Calculated properties

Within optB88-vdW//rev-vdW-DF2, the H-transfer step from adsorbed SiH3 to the Ru(10-11) surface, SiH3* → SiH2* + H* (remark: not checked against measurements) is found to have an energy change of the surface reaction, each species adsorbed on its own of -0.24 eV.
Within r2SCAN+rVV10, the reaction Si-CH3 + HF → Si-F + CH4 of one molecule with one Si-CH3 bond in organosilicate glass (SiCOH) with one methyl group to three Si (modelled as Si30C10O55H30) (at one 1.84 Å bond picked for a low transition state, with the attacked Si bonded to 3 O and 1 C, and the leaving C to 3 H and 1 Si at angles of 110°, 111° and 112° to the bond, before the molecule comes) (remark: the glass is a bond-switching model) is found to have a net atomic charge on the attacked Si (Bader) of 3.15 e and a q_Bader(leaving C) of -0.75 e.
Within rev-vdW-DF2, an ordered monolayer of the silanetriol C12H12O3Si (O-H* + R-Si(OH)3 → O-Si(OH)2R* + H2O, R = biphenyl-4-yl) on hydroxyl-covered (0001) plane of α-phase Al2O3 with 15.3 × 10¹⁴ bridging OH groups per cm² (surface density 5.11 molecules per nm², 2 in each cell) (remark: this kind of calculation missed its lab check; the silanes aren't cross-linked) is found to have a molecular layer thickness, taken as the vertical distance from the uncoated surface's top atom to the layer's top atom, H not counted of 10.7 angstrom.
perovskite-phase BaZrO3 with Ca occupying 2 of the Ba sites in 8 formula units (Pmm2 structure, single quasi-random cell, no applied stress, pseudo-cubic axes a, b, c from shortest to longest) was studied in GGA-PBEsol (remark: not checked against measurements; the perovskite cell's tilts and polarity may come from its cation order), where its avg. ∠M–X–M (X = anion linking MX₆ octahedra) equals 161.2 deg.
A C atom (in CH3; bonded to 3 H, and to Si of the surface) of reacted InMe3 (split into C2H6FIn (with F from the slab, with no bond to the surface) and CH3 (on Si)) on silicon (100) surface in the 2×1 reconstruction with one fluorine atom bonded to each dimer atom (0.85 nm⁻² coverage) was studied in PBEsol ΔSCF on r2SCAN+rVV10 geometries (remark: not checked against measurements; other products may be lower), where its C 1s core-level shift relative to C bonded to 3 H and In in gas-phase InMe3 equals 0.61 eV.
Si on the Hf sublattice at the 180° domain boundary on (010) in polar orthorhombic HfO2 (Pca2_1, No. 29) (tetragonal motif maintained across the boundary, polar layers not offset, defect with charge 0 at (0, 0, 0) in the paraelectric parent cell, 53 Å² of boundary per defect, boundary motion via O ions shifting inside their own cation tetrahedra) was studied in HSE06 on r2SCAN+rVV10 geometries (remark: not checked against measurements; the wall slides freely from some places), where its highest overall energy barrier for domain-wall motion past the defect in the easier direction equals 1.129 eV and its overall barrier to wall passage through the defect, higher-barrier direction equals 1.129 eV.
Within r²SCAN, O vacancy in the vicinity of the a-SiO2/a-Al2O3 interface (distance from interface 1 into the amorphous Al2O3: 0.6 Å) (remark: one site in one model; a metastable level in HSE06; the same calculation in HSE06 missed its lab check) is found to have a (+1/0) charge transition level above the VBM of amorphous Al2O3 of 1.26 eV.
Within rev-vdW-DF2 on r2SCAN+rVV10 geometries, one Y atom on free-standing monolayer 1T-HfSe2 with one Se vacancy in the upper face (remark: not checked against measurements; may not be converged; assumes that the spin changes freely) is found to have an Ea for penetration of the sheet from above, from the landing site of 1.95 eV and an Ea for penetration of the sheet from below, from the landing site of 1.54 eV.
AlEt3 adsorbed on fluorinated wurtzite ZnO(10-10), with 11.9 F per nm² (molecular adsorption, coverage 0.75 nm⁻²) was studied in RPBE-D3//r2SCAN+rVV10 (remark: not checked against measurements; counts from the monomer, though the vapour can be largely dimers; the surface is metastable, as it has a lower form; a bond of the surface opens), where its E_ads (negative for stable adsorption) equals -1.65 eV.
Within B2GP-PLYP-D3(BJ)//ωB97X-D3(BJ), the gas-phase DEA channel Ru(CO)3(PF3) + e⁻ → Ru(CO)3⁻ + PF3 (remark: not checked against measurements) is found to have a thermochemical threshold at 0 K of -0.17 eV.
A Ga atom (bonded to 4 O at 1.82 to 1.88 Å) in low-density a-InGaZnO4 (ρ = 4.75 g/cm³) (melt-quench model no. 1, without defects) was studied in LAK on r2SCAN geometries (remark: such values missed their lab check; a learned potential made the glass), where its ⁷¹Ga quadrupole coupling C_Q (eQV_zz/h) equals -13.4 MHz.
Within scalar-relativistic PBE0, a single gas-phase pair of neutral Mg and Sr atoms (ΔE = E_pair − ΣE_atom, lowest electronic state identified) (remark: not checked against measurements) is found to have an interatomic potential at 0.5 Å of 957.3 eV, an interatomic potential at 0.6 Å of 548.9 eV, an interatomic potential at 0.7 Å of 325.3 eV, an interatomic potential at 0.8 Å of 206.2 eV, an interatomic potential at 0.9 Å of 139.1 eV and an interatomic potential at 1 Å of 97.96 eV.
C at the Σ5 CSL twist boundary on the (001) plane of fcc Cu (interstitial impurity, 1.56 impurity atoms per nm²) was studied in PBEsol + Landauer transport (remark: the same calculation in r2SCAN missed its lab check on pure metals' clean boundaries; the solute changed the boundary's structure; may not be converged), where its segregation-induced change in GB specific resistance equals 0.083 fΩ m², its specific resistance (resistance × area) equals 0.244 fΩ m², its R̄ equals 21.3 % and its Landauer conductance divided by cross-sectional area equals 0.8741 ×10¹⁵ S/m².
a •N≡Ga3 center near the interface of Al2O3 on Al0.25Ga0.75N(0001) (1.0 Å into the Al0.25Ga0.75N from interface 2, the N face, (000-1), of Al0.25Ga0.75N against Al2O3, total charge +1, reaction: among the atoms of N-H + H on an anion, a step that breaks N-H and O-H and forms N-H and O-H) was studied in HISS (remark: one path at one site in one model; not checked against measurements), where its EFS − EIS equals 0.00 eV.
the gas-phase dissociation CuCp(NH3)⁻ → Cu(NH3) + Cp⁻ was studied in ωB97M-V//ωB97X-D3(BJ) (remark: not checked against measurements; more diffuse functions might bind the anion more), where its D(0 K) equals 1.50 eV.
Within r2SCAN+rVV10, Gd/Sc co-doped Hf0.5Zr0.5O2 (3.12/3.12 cat.%, antipolar o-phase, Pbca) with 1.56% of its O sites vacant for charge balance (zero external stress, random alloy modelled by one Hf15Zr15GdScO63 SQS) (remark: not checked against measurements) is found to have an energy relative to the polar orthorhombic Pca2_1 phase of -14.2 meV per formula unit.
Within r2SCAN on r2SCAN+rVV10 geometries, a surface Si atom (bonded to 3 Co and 2 Si, and to N of the adsorbate; 0.1 Å above the adsorbate-free surface's top heavy atom) beside intact adsorbed Sn(NMe2)4 on bare CoSi2(111), ending in a Si-Co-Si trilayer (coverage 0.91 per nm²) (remark: partly dissociated, with a bond stretched by over 18%; at best metastable, as a reacted form is lower) is found to have a ground-state Bader charge of Si of 0.99 e and a Bader charge on Si in the core-hole state, including the charge of the hole of 0.11 e.
Within harmonic transition-state theory on optB88-vdW//rev-vdW-DF2, splitting of Rh(C2H4)Cl2* into RhCl2* + C2H4* on the mixed aluminum/rhodium-terminated RhAl(110) surface (remark: the same calculation in rev-vdW-DF2 missed its lab check on barriers; DFT didn't follow the whole path) is found to have a log10 of the forward rate coefficient in s⁻¹ at 200 °C of 7.8, a log10 of the forward rate coefficient in s⁻¹ at 300 °C of 8.8, a log10 of the forward rate coefficient in s⁻¹ at 400 °C of 9.5 and a log10 of the reverse rate constant in s⁻¹ at 300 °C, per site at unit coverages of 5.6.
Within r2SCAN+rVV10, one Ir atom on substrate-free monolayer 1H-MoSe2 with a Mo-centred vacancy including three of its first-shell Se atoms (cut from the top face) (at the site where it settles coming from above) (remark: this method missed its lab check) is found to have an out-of-plane position relative to the sheet centre plane of -0.02 angstrom.
one Ne atom on free-standing graphene with a six-atom hole (one ring) was studied in transition-state theory on RPBE-D3(0) on r2SCAN+rVV10 geometries (remark: not checked against measurements; rough, by a factor of ten or more; no tunnelling), where its log10 of the permeation rate per pore in s⁻¹ from the gas at 1 bar and 25 °C equals 3.9 and its log10 of the permeation rate per pore in s⁻¹ from the gas at 1 bar and 400 °C equals 5.7.
Within r²SCAN, an O atom (bonded to 2 In and 1 Ga; 3.92 Å from the defect) at interstitial H (charge +1; as a hydroxyl; nearest metals Ga at 2.5 Å, Ga at 2.6 Å, In at 2.7 Å, In at 2.8 Å and In at 2.9 Å) in a-InGaO (In:Ga = 2:1) (remark: not checked against measurements; a learned potential made the glass; without the cell's charged background, about 0.2 eV higher per unit of positive charge; with the core hole its sign may differ) is found to have an initial-state O 1s core-level binding energy shift relative to the O average in the defect-free film of 0.12 eV and an O 1s binding energy shift in the initial-state approximation, relative to the same atom without the defect of 0.12 eV.
a substrate-free HfO2 film with a thickness of 6 cation layers, cut parallel to the (001) plane of the polar Pca21 crystal (P ∥ c, NH2⁻(ads) on the P+ face and H⁺(ads) on the P− face, 1 of each per 26 Å² cell) was studied in one-shot HSE06 on r2SCAN+rVV10 orbitals and geometries (remark: not checked against measurements; sensitive to the arrangement of H; the k-mesh can miss a band edge), where its ionisation energy of the positively polarised face equals 5.91 eV, its ionization energy of the negative polar surface equals 7.20 eV, its electron affinity χ of the positively poled surface equals 1.13 eV, its electron affinity (negative polarization face) equals 2.42 eV and its calculated band gap Eg (counting any surface states) equals 4.78 eV.
the loss of F⁻ from GeF3I on gas-phase electron attachment to leave neutral GeF2I was studied in PBE0-D3(BJ)//ωB97X-D3(BJ) (remark: not checked against measurements), where its thermochemical threshold at 0 K equals 1.69 eV.
A C atom (in C4H4S; bonded to H and 2 C, and to Co of the surface; C-C 1.43 to 1.45 Å, C-surface Co 2.30 Å) of reacted thiophene (rearranged) on Co(0001) (clean surface) (1.19 nm⁻² coverage) was studied in r2SCAN on r2SCAN+rVV10 geometries (remark: other products may be lower), where its ground-state Bader charge of C equals -0.15 e, its Bader charge on C in the core-hole state, including the charge of the hole equals -1.22 e and its extra electrons in the adsorbate's Bader volumes with the core hole relative to the ground state (overestimate of charge transfer) equals 0.85.
An O atom (bonded to 1 In, 1 Ga and 1 Zn; 3.31 Å from the defect) at an O vacancy holding one H (charge +1; as H on metal; the missing O was bonded to 1 Ga and 2 Zn; nearest metals Zn at 1.7 Å, Zn at 1.8 Å, Ga at 2.6 Å, Zn at 3.1 Å and Ga at 3.2 Å) in amorphous In-Ga-Zn oxide (In:Ga:Zn = 1:1:2) was studied in LAK on r2SCAN geometries (remark: such values missed their lab check; a learned potential made the glass), where its nuclear quadrupole coupling constant C_Q of ¹⁷O equals 5.65 MHz.
Within PBEsol with a finer k-mesh on r2SCAN+rVV10 geometries, a zero-bias MIM junction of FE Hf0.5Zr0.5O2(001) (Pca2_1) with Mo(110) on both sides (8 cation planes thick, ordered alloy, bcc Mo strained to fit the film, abrupt single-domain model, polarization counted from cubic fluorite, with 1/2 O removed for each outermost cation at its top interface, polarized away from the top interface) (remark: the same calculation in HSE06 missed its lab check) is found to have an EC − EF at the interface that the polarisation points away from of 1.24 eV, an n-type SBH (polarization into the interface) of 1.22 eV, a hole barrier Φh at the interface with negative bound polarization charge of 2.81 eV and a φBp at the interface where P points from the film into the electrode of 2.82 eV.
Within PBE0-D3(BJ), the gas-phase reaction La(OMe)3 → LaH(OMe)2 + HCHO (remark: not checked against measurements; the saddle lies below the separated products; a lower saddle may have been missed) is found to have an enthalpy of activation at 298 K (one step) of 206.4 kJ/mol and an activation entropy ΔS‡ at T = 298 K and p = 1 bar for a single step of 0 J/(mol K).
In–P bond cleavage in In(OH)2(H2O)-PH2 (a cluster model of InP) by H2SO4 in aqueous solution (microsolvated by 3 additional waters, etchant at 1 mol L⁻¹ with its components already associated, alternative to the lowest-energy path found, new group first adds to the metal) was studied in ωB97M-V/C-PCM//B3LYP-D4 (remark: this method missed its lab check; the metal has fewer neighbors than in many solids, so may react far more easily than its film; the metal may hold too few waters; ωB97M-V's barriers on metals are below measured ones), where its overall free-energy barrier ΔG‡ (25 °C, largest climb from the reactants or any earlier minimum) equals 103.4 kJ/mol.
Within ωB97M-V//r2SCAN+rVV10, the reaction Zr* + 4 F* + 2 Al(CH3)3(g) → Zr vacancy + ZrF2(CH3)2(g) + 2 AlF(CH3)2(g) at a top Zr atom (originally bonded to 6 F) on β-ZrF4(-111) slab (cell area 1.80 nm²) (remark: r2SCAN+rVV10 missed its lab check on which materials etch) is found to have an overall ΔE per removed atom of 3.28 eV.
the gas-phase reaction Al(CH3CH(CH2)CH3)2(N(CH3)2) → Al(CH3CH(CH2)CH3)(N(CH3)2)(CH3) + CH3CHCH2 was studied in CCSD(T)//PBE0-D3(BJ) (remark: the same calculation in ωB97M-V missed its lab check on main-group barriers), where its activation enthalpy at 298 K (one step) equals 182.5 kJ/mol.
thermal atomic layer deposition of WSi2 from WCl6, followed by SiCl4 and then H2, on the Si-terminated (112) surface of tetragonal WSi2 (doses: 10 Pa for 2 s then 100 Pa for 10 s then 100 Pa for 10 s, with 5 s purges) was studied in a mean-field microkinetic model on RPBE//rev-vdW-DF2 (worse than guessing on published processes) (remark: this model missed its lab check; some by-products' volatility is assumed; saturation is unsure, as dense layers rebuild the surface; no growth of WSi2; that may be false, as this functional puts deposition too far uphill; not yet steady), where its net Si atom uptake per ALD cycle at 100 °C equals -0.021 atoms/nm² and its net W atom uptake per ALD cycle at 100 °C equals 0.00 atoms/nm².
The etch step (*N)2SiF2 + HF(g) + iPrOH(g) → (*N)SiF3 + *NH + CH3(CH(CH3)(OH))(g) (HF breaking the Si-N back bond, with iPrOH as the proton's relay; once the site has reacted with 1 HF; the site also has a dative bond to *NH2) on NH2/NH-terminated β-Si3N4(0001) (6.0 NH2/nm², 6.0 NH/nm²) (in-plane cell area of 1.50 nm²) was studied in rev-vdW-DF2//r2SCAN+rVV10 (remark: r2SCAN+rVV10 missed its lab check on barriers; a lower path may exist), where its energy of the transition state with respect to the infinitely separated reactants equals -0.19 eV and its reverse barrier from the adsorbed products equals 0.84 eV.